Calculated properties

With DFT (PBEsol), we obtain for the band of the umbrella of CH3 bonded to N (mixed with the antisymmetric deformation of CH3 bonded to N; 7 modes per cell) at the reacting site after the step Mg-O-H* + Hf(NMe2)4 → Mg-O-Hf(NMe2)3* + HNMe2 (earlier: MgCp2 binds at O-H and loses Cp as CpH, then H2O replaces the grafted group's Cp with OH, releasing CpH) on Q³ α-cristobalite SiO2(101) surface (4.9 SiOH nm⁻²) (1.6 nm² supercell) (remark: not checked against measurements; the product may have lower forms; rough, from few k-points) an infrared intensity (per cell, summed over both in-plane directions) of 18 km/mol.